{"formula": "(C2H3N)(CNI)", "sg": "R3m, #160", "xc": "r2SCAN+D4", "ρ [g/cm^3]": 2.21, "energy above the convex hull of competing phases [meV/atom]": 456}